First-principles data

At the r2SCAN level, Cu2GaAlO4 in I-4 shows a volume per atom of 11.3 Å3/atom.